Relaxed structures from a DFT study of interstitial Li at the Ga core of the perfect 60° dislocation in GaP (F-43m)

They can include metastable forms and reference structures, such as a clean host or a free molecule. Learned potentials proposed many of the starting structures, and made any amorphous part.

The defect in the dipole's cell (Ga288LiP288, charge -2, net moment 1 μB), relaxed in r2SCAN:
577
Lattice="18.2202 -18.9769 -0.8794 21.7806 18.9769 0.4988 0 0 15.4207" pbc="T T T"
P 23.811 -0.413 -0.194
P 22.114 -3.567 0.007
Ga 17.615 -2.771 -0.01
Ga 24.33 -2.748 0.012
P 20.061 -6.727 0.146
Ga 22.279 -5.932 0.127
P 15.466 -3.612 0.069
P 19.857 -16.209 0.18
Ga 15.495 -15.431 0.23
Ga 22.143 -15.412 0.184
P 22.299 -13.038 0.214
Ga 17.858 -12.257 0.239
Ga 24.572 -12.273 0.234
P 17.9 -9.895 0.243
P 24.622 -9.876 0.213
Ga 20.115 -9.092 0.202
P 26.881 -6.636 0.19
Ga 15.63 -5.961 0.202
P 29.174 -3.262 0.167
P 15.646 -13.069 0.295
Ga 26.877 -9.058 0.253
Ga 29.135 -5.719 0.251
P 10.663 -0.665 0.267
Ga 13.518 -9.133 0.355
P 13.466 -6.802 0.358
Ga 11.185 -2.936 0.383
Ga 31.661 -2.611 0.417
P 11.324 -9.909 0.479
P 32.345 -0.322 0.54
Ga 9.105 -6.142 0.586
P 38.913 -0.422 0.604
Ga 34.606 0.398 0.596
P 6.883 -6.792 0.694
P 9.097 -3.852 0.704
Ga 4.989 -2.75 0.838
P 35.066 2.742 0.785
Ga 33.106 6.752 0.915
P 5.535 -0.431 1.029
Ga 7.88 0.296 1.042
Ga 1.186 0.42 0.994
Ga 29.09 0.834 1.026
Ga 30.876 3.789 0.962
P 30.885 6.094 1.022
P 8.493 2.632 1.106
Ga 28.664 9.868 1.131
Ga 10.912 3.322 1.234
P 10.88 5.779 1.214
P 13.132 9.09 1.232
P 28.688 3.12 1.277
P 24.33 5.945 1.34
Ga 13.125 6.665 1.286
Ga 26.488 6.816 1.263
P 19.873 9.075 1.336
P 26.452 9.142 1.252
Ga 15.39 9.879 1.299
Ga 22.09 9.881 1.317
P 22.149 12.244 1.333
P 15.454 12.268 1.29
Ga 17.725 13.035 1.338
Ga 24.362 13.071 1.299
P 15.618 2.726 1.422
Ga 24.478 3.589 1.405
P 17.692 5.91 1.37
Ga 19.911 6.707 1.373
P 17.927 15.402 1.383
P 24.54 15.426 1.368
Ga 20.211 16.213 1.402
P 13.86 -0.516 1.5
P 22.316 2.753 1.492
Ga 17.836 3.539 1.457
Ga 16.008 0.366 1.602
P 20.513 -0.425 1.701
Ga 22.683 0.403 1.695
P 27.156 -0.282 1.767
P 18.752 -3.577 1.94
Ga 20.941 -2.772 1.907
P 25.574 -3.496 1.98
Ga 14.343 -2.817 1.978
Ga 27.822 -2.588 2.016
P 16.544 -16.236 2.145
Ga 18.785 -15.41 2.116
Ga 21.19 -12.246 2.142
P 21.241 -9.875 2.132
Ga 23.481 -9.084 2.131
P 16.739 -6.751 2.13
P 23.446 -6.704 2.07
Ga 18.929 -5.938 2.066
Ga 25.684 -5.876 2.093
P 18.951 -13.045 2.159
Ga 14.579 -12.261 2.236
P 27.997 -9.909 2.199
Ga 16.799 -9.105 2.175
P 30.266 -6.605 2.204
P 14.605 -9.917 2.268
Ga 12.367 -6.043 2.302
Ga 32.56 -5.879 2.33
P 12.254 -3.722 2.289
Ga 10.22 -9.175 2.43
P 32.725 -3.501 2.363
Ga 35.07 -2.755 2.435
Ga 31.204 0.648 2.391
P 10.199 -6.867 2.487
P 35.609 -0.425 2.528
Ga 37.882 0.395 2.544
Ga 5.845 -5.973 2.645
P 5.936 -3.633 2.741
Ga 8.148 -2.976 2.671
Ga 34.057 3.607 2.726
P 31.867 2.896 2.837
P 34.159 5.944 2.82
P 2.226 -0.398 2.914
P 8.771 -0.709 2.995
Ga 4.513 0.411 2.952
P 5.016 2.752 2.989
Ga 7.366 3.477 3.027
P 7.466 5.876 3.049
Ga 29.792 6.813 2.983
P 29.768 9.128 3.036
Ga 9.75 6.635 3.12
Ga 12.008 9.94 3.139
P 12.171 2.611 3.201
Ga 27.658 3.769 3.245
P 14.301 5.888 3.238
P 27.587 6.087 3.189
P 16.52 9.076 3.237
P 23.181 9.089 3.24
Ga 25.369 9.927 3.183
P 25.409 12.265 3.214
Ga 12.619 0.238 3.318
Ga 14.407 3.496 3.309
P 21.031 5.919 3.309
Ga 16.542 6.694 3.282
Ga 23.226 6.73 3.267
Ga 18.761 9.864 3.261
P 18.828 12.234 3.264
Ga 21.069 13.039 3.268
P 21.272 15.402 3.319
Ga 23.516 16.24 3.31
P 18.996 2.745 3.41
P 25.559 2.818 3.367
Ga 21.187 3.556 3.398
P 17.181 -0.432 3.578
Ga 19.354 0.389 3.585
Ga 25.947 0.486 3.624
P 23.827 -0.417 3.674
Li 28.768 0.732 3.689
Ga 17.612 -2.774 3.845
P 15.463 -3.615 3.925
P 22.117 -3.565 3.864
Ga 24.338 -2.756 3.871
P 19.86 -16.208 4.035
Ga 22.145 -15.411 4.039
P 20.062 -6.726 4.001
P 26.879 -6.639 4.044
Ga 22.281 -5.932 3.982
P 29.165 -3.277 4.016
Ga 15.487 -15.432 4.082
P 15.643 -13.07 4.149
P 22.3 -13.038 4.069
Ga 17.856 -12.258 4.093
Ga 24.572 -12.273 4.089
P 17.9 -9.895 4.098
P 24.622 -9.877 4.068
Ga 20.116 -9.092 4.057
Ga 26.876 -9.06 4.107
Ga 15.627 -5.965 4.057
Ga 29.134 -5.733 4.1
P 10.665 -0.665 4.124
Ga 13.513 -9.14 4.21
P 13.463 -6.808 4.213
Ga 11.186 -2.935 4.238
P 11.318 -9.922 4.334
Ga 31.632 -2.618 4.275
P 32.207 -0.291 4.347
Ga 9.105 -6.14 4.441
Ga 34.539 0.411 4.437
P 6.883 -6.79 4.549
P 38.93 -0.426 4.455
P 9.097 -3.851 4.559
P 35.046 2.747 4.636
Ga 4.989 -2.751 4.693
Ga 1.196 0.421 4.846
Ga 30.881 3.746 4.81
Ga 33.099 6.735 4.772
P 5.535 -0.431 4.882
Ga 7.88 0.295 4.896
P 30.878 6.058 4.881
P 8.492 2.631 4.961
Ga 28.664 9.871 4.985
P 28.752 2.906 5.144
Ga 10.911 3.322 5.089
P 10.88 5.779 5.069
Ga 13.125 6.665 5.142
Ga 26.476 6.839 5.104
P 13.131 9.09 5.087
P 26.447 9.158 5.099
P 15.457 12.264 5.143
P 17.692 5.91 5.226
P 24.326 5.949 5.197
Ga 19.912 6.707 5.231
P 19.874 9.074 5.191
Ga 15.39 9.876 5.154
Ga 22.091 9.88 5.174
P 22.149 12.243 5.188
Ga 17.728 13.032 5.192
Ga 24.363 13.068 5.159
P 17.934 15.397 5.235
P 24.541 15.424 5.224
P 15.62 2.726 5.278
P 22.302 2.752 5.347
Ga 17.837 3.539 5.314
Ga 24.458 3.593 5.285
Ga 20.217 16.21 5.255
P 13.86 -0.516 5.358
Ga 16.008 0.366 5.461
P 20.504 -0.427 5.55
P 27.203 -0.326 5.616
Ga 22.67 0.403 5.552
P 18.751 -3.578 5.794
P 25.574 -3.506 5.841
Ga 14.343 -2.817 5.834
Ga 20.94 -2.773 5.763
P 23.445 -6.706 5.926
Ga 18.929 -5.938 5.921
Ga 27.837 -2.638 5.888
P 16.54 -16.235 5.996
Ga 18.783 -15.41 5.969
P 18.949 -13.045 6.013
Ga 21.189 -12.247 5.997
P 21.24 -9.875 5.987
Ga 16.8 -9.103 6.03
Ga 23.481 -9.086 5.986
P 16.739 -6.75 5.985
Ga 25.684 -5.886 5.951
Ga 14.586 -12.256 6.092
P 14.607 -9.913 6.124
P 27.997 -9.908 6.054
P 30.267 -6.604 6.059
P 12.255 -3.723 6.144
Ga 12.367 -6.044 6.157
Ga 32.562 -5.88 6.179
P 32.734 -3.499 6.203
Ga 10.221 -9.175 6.284
P 10.199 -6.867 6.341
Ga 35.079 -2.751 6.282
P 35.607 -0.42 6.348
Ga 37.883 0.396 6.377
Ga 31.49 0.641 6.398
Ga 29.065 0.829 6.436
Ga 5.844 -5.975 6.501
Ga 8.146 -2.977 6.527
P 5.935 -3.635 6.596
Ga 34.088 3.622 6.597
P 31.891 2.939 6.719
P 34.167 5.955 6.681
P 2.232 -0.397 6.768
Ga 4.517 0.412 6.806
P 5.018 2.753 6.844
Ga 29.791 6.813 6.833
P 8.768 -0.71 6.851
Ga 7.367 3.477 6.882
P 7.467 5.876 6.904
P 29.769 9.128 6.886
Ga 27.644 3.791 7.033
P 27.582 6.099 7.004
Ga 9.751 6.636 6.976
Ga 12.009 9.939 6.994
Ga 25.374 9.914 7.047
P 12.17 2.61 7.056
P 14.3 5.887 7.093
Ga 16.542 6.693 7.137
Ga 23.229 6.732 7.128
P 16.52 9.074 7.091
P 23.182 9.089 7.098
Ga 18.76 9.863 7.116
P 18.829 12.233 7.119
P 25.411 12.256 7.074
Ga 21.069 13.039 7.123
Ga 12.617 0.237 7.174
P 25.572 2.786 7.205
Ga 14.406 3.495 7.164
P 21.035 5.917 7.167
P 21.273 15.402 7.174
Ga 23.517 16.243 7.163
P 18.998 2.745 7.269
Ga 21.189 3.554 7.262
P 17.187 -0.43 7.436
Ga 19.363 0.39 7.446
P 23.811 -0.421 7.509
Ga 25.955 0.437 7.483
P 22.114 -3.569 7.719
Ga 17.614 -2.772 7.701
Ga 24.333 -2.756 7.728
Ga 22.279 -5.934 7.838
P 15.465 -3.613 7.78
P 19.86 -16.208 7.888
Ga 15.498 -15.428 7.943
Ga 22.145 -15.411 7.893
P 22.3 -13.038 7.924
Ga 17.859 -12.256 7.949
Ga 24.572 -12.273 7.944
P 24.622 -9.876 7.924
Ga 20.116 -9.092 7.912
P 20.061 -6.727 7.856
P 26.883 -6.638 7.902
Ga 15.629 -5.961 7.913
P 29.184 -3.275 7.88
P 15.646 -13.068 8.006
P 17.901 -9.894 7.953
Ga 26.878 -9.06 7.963
Ga 29.14 -5.731 7.961
P 10.663 -0.667 7.979
Ga 13.518 -9.133 8.067
P 13.465 -6.803 8.069
Ga 11.184 -2.938 8.093
Ga 31.678 -2.626 8.131
P 11.323 -9.909 8.191
Ga 9.104 -6.144 8.296
P 38.929 -0.423 8.298
P 32.39 -0.339 8.292
Ga 34.649 0.399 8.314
P 6.882 -6.797 8.404
P 9.096 -3.854 8.414
Ga 4.988 -2.75 8.548
P 35.066 2.746 8.502
Ga 33.107 6.752 8.632
P 5.534 -0.43 8.738
Ga 1.196 0.421 8.695
Ga 30.876 3.795 8.693
P 30.885 6.097 8.739
Ga 7.878 0.296 8.752
P 8.492 2.632 8.816
Ga 28.665 9.862 8.841
Ga 10.911 3.322 8.944
P 10.88 5.779 8.924
P 13.132 9.089 8.942
P 28.694 3.098 8.973
Ga 13.125 6.664 8.997
Ga 26.5 6.791 8.972
P 19.872 9.075 9.047
P 26.456 9.123 8.957
Ga 15.391 9.875 9.007
Ga 22.089 9.881 9.03
P 22.148 12.245 9.044
P 15.457 12.263 8.994
Ga 17.727 13.033 9.045
Ga 24.36 13.073 9.01
Ga 29.116 0.821 9.135
P 15.618 2.726 9.133
Ga 24.485 3.581 9.132
P 17.691 5.91 9.081
P 24.334 5.937 9.05
Ga 19.911 6.707 9.086
P 17.934 15.399 9.087
P 24.539 15.428 9.079
Ga 20.218 16.212 9.108
P 13.859 -0.516 9.212
P 22.321 2.748 9.203
Ga 17.836 3.539 9.17
Ga 16.006 0.366 9.315
P 20.524 -0.423 9.411
P 27.144 -0.321 9.446
Ga 22.701 0.398 9.418
P 18.753 -3.576 9.65
Ga 20.942 -2.771 9.619
P 25.575 -3.504 9.694
Ga 14.343 -2.817 9.689
Ga 27.831 -2.612 9.731
Ga 18.79 -15.408 9.825
P 21.241 -9.874 9.842
Ga 23.481 -9.085 9.841
P 16.739 -6.75 9.84
P 23.446 -6.705 9.781
Ga 18.929 -5.937 9.776
Ga 25.684 -5.882 9.806
P 16.552 -16.234 9.854
P 18.953 -13.043 9.869
Ga 14.58 -12.261 9.948
Ga 21.192 -12.246 9.852
P 27.997 -9.91 9.91
Ga 16.799 -9.104 9.886
P 30.267 -6.609 9.917
P 14.606 -9.916 9.979
Ga 12.367 -6.043 10.013
Ga 32.565 -5.893 10.036
P 12.254 -3.722 10
Ga 10.22 -9.176 10.143
P 32.742 -3.521 10.066
Ga 35.087 -2.76 10.142
P 10.198 -6.867 10.198
P 35.671 -0.437 10.223
Ga 37.922 0.394 10.243
Ga 31.305 0.638 10.173
Ga 5.844 -5.974 10.354
Ga 8.146 -2.976 10.381
Ga 34.057 3.607 10.45
P 5.935 -3.634 10.45
P 34.16 5.945 10.535
P 2.225 -0.396 10.624
P 31.862 2.911 10.572
P 8.768 -0.709 10.705
Ga 4.512 0.411 10.662
P 5.016 2.752 10.699
Ga 7.366 3.477 10.737
Ga 29.789 6.811 10.704
P 29.768 9.127 10.748
P 7.466 5.875 10.759
Ga 9.75 6.635 10.831
Ga 12.008 9.937 10.85
P 12.17 2.612 10.911
P 14.301 5.888 10.949
P 27.596 6.055 10.895
P 16.519 9.076 10.947
P 23.183 9.086 10.949
Ga 25.372 9.921 10.886
P 25.409 12.261 10.921
Ga 12.618 0.239 11.029
Ga 14.407 3.496 11.02
Ga 27.678 3.726 10.987
P 21.034 5.917 11.019
Ga 16.542 6.695 10.993
Ga 23.23 6.726 10.978
Ga 18.76 9.865 10.971
P 18.827 12.235 10.974
Ga 21.067 13.041 10.978
P 21.271 15.404 11.03
Ga 23.516 16.243 11.02
P 19.001 2.746 11.121
P 25.575 2.793 11.076
Ga 21.194 3.554 11.111
P 17.185 -0.43 11.287
Ga 19.36 0.389 11.295
P 23.873 -0.402 11.378
Ga 26.039 0.469 11.357
P 15.464 -3.614 11.635
P 22.12 -3.562 11.573
Ga 17.613 -2.773 11.555
Ga 24.34 -2.746 11.584
P 19.862 -16.208 11.746
Ga 22.146 -15.411 11.75
P 20.063 -6.724 11.711
Ga 22.281 -5.929 11.693
P 29.174 -3.277 11.727
Ga 15.492 -15.431 11.792
P 22.3 -13.038 11.78
Ga 17.858 -12.257 11.803
Ga 24.572 -12.273 11.8
P 17.902 -9.894 11.808
P 24.622 -9.877 11.779
Ga 20.116 -9.091 11.767
Ga 26.876 -9.059 11.818
P 26.88 -6.639 11.757
Ga 15.628 -5.963 11.768
Ga 29.136 -5.727 11.812
P 10.663 -0.665 11.834
P 15.647 -13.069 11.859
Ga 13.514 -9.138 11.922
P 13.464 -6.806 11.924
Ga 11.185 -2.935 11.948
P 11.32 -9.919 12.046
Ga 31.655 -2.634 11.974
P 32.344 -0.346 12.029
Ga 34.615 0.397 12.128
Ga 9.105 -6.14 12.151
P 38.937 -0.425 12.171
P 6.883 -6.788 12.258
P 9.097 -3.85 12.269
P 35.058 2.744 12.348
Ga 4.987 -2.751 12.403
Ga 33.097 6.737 12.487
P 5.531 -0.431 12.594
Ga 7.877 0.296 12.607
Ga 1.2 0.422 12.56
Ga 30.859 3.748 12.556
P 30.879 6.063 12.599
P 8.491 2.631 12.671
Ga 28.663 9.873 12.695
Ga 10.911 3.322 12.8
P 10.879 5.779 12.78
Ga 26.481 6.834 12.805
P 13.131 9.09 12.799
P 26.448 9.155 12.802
P 28.731 2.933 12.904
P 17.693 5.911 12.936
P 24.331 5.942 12.904
Ga 13.124 6.665 12.853
Ga 19.913 6.707 12.94
P 19.874 9.075 12.901
Ga 15.39 9.875 12.865
Ga 22.092 9.881 12.882
P 22.148 12.244 12.898
P 15.456 12.262 12.856
Ga 17.727 13.031 12.904
Ga 24.363 13.067 12.866
P 17.935 15.396 12.95
P 24.539 15.424 12.934
P 15.621 2.727 12.988
Ga 17.839 3.539 13.023
Ga 24.478 3.582 12.995
Ga 20.218 16.212 12.967
P 13.861 -0.515 13.067
P 22.314 2.751 13.056
Ga 16.01 0.367 13.169
P 20.518 -0.424 13.257
P 27.188 -0.334 13.331
Ga 22.691 0.399 13.252
P 18.753 -3.576 13.504
Ga 14.344 -2.816 13.544
Ga 20.942 -2.771 13.471
P 23.443 -6.709 13.636
Ga 18.929 -5.936 13.631
P 25.571 -3.51 13.551
Ga 27.829 -2.622 13.587
P 16.543 -16.236 13.707
Ga 18.784 -15.41 13.68
P 18.95 -13.045 13.724
Ga 21.189 -12.248 13.707
P 21.239 -9.876 13.697
Ga 16.801 -9.103 13.741
Ga 23.479 -9.087 13.696
P 16.74 -6.749 13.695
Ga 25.679 -5.885 13.661
Ga 14.586 -12.257 13.802
P 14.608 -9.913 13.834
P 27.997 -9.908 13.765
P 30.264 -6.6 13.773
Ga 12.369 -6.041 13.867
Ga 32.56 -5.88 13.893
P 12.255 -3.72 13.854
P 32.731 -3.503 13.92
Ga 29.113 0.783 13.904
Ga 10.222 -9.17 13.995
Ga 35.075 -2.752 13.995
Ga 31.463 0.587 13.983
P 10.2 -6.863 14.052
P 35.616 -0.424 14.071
Ga 37.886 0.394 14.095
Ga 5.844 -5.974 14.211
Ga 8.146 -2.976 14.237
P 5.935 -3.634 14.306
Ga 34.073 3.615 14.305
P 31.895 2.898 14.425
P 34.169 5.95 14.389
P 2.227 -0.397 14.485
Ga 4.513 0.411 14.52
Ga 29.786 6.824 14.545
P 8.768 -0.709 14.56
P 5.017 2.752 14.556
Ga 7.366 3.477 14.593
P 7.467 5.876 14.614
P 29.77 9.138 14.598
P 27.571 6.135 14.726
Ga 9.75 6.636 14.687
Ga 12.007 9.943 14.706
P 12.171 2.611 14.766
Ga 27.656 3.835 14.762
P 14.301 5.888 14.803
Ga 16.542 6.694 14.848
Ga 23.231 6.731 14.831
P 16.519 9.076 14.804
P 23.182 9.089 14.806
Ga 18.761 9.865 14.827
Ga 25.375 9.914 14.751
P 18.828 12.235 14.832
P 25.411 12.256 14.781
Ga 21.068 13.04 14.834
Ga 12.617 0.239 14.883
P 25.589 2.794 14.921
Ga 14.407 3.496 14.873
P 21.036 5.918 14.875
P 21.271 15.403 14.888
Ga 23.516 16.242 14.875
P 19 2.746 14.977
Ga 21.192 3.554 14.965
P 17.19 -0.429 15.143
Ga 19.367 0.39 15.149
Ga 25.965 0.436 15.184
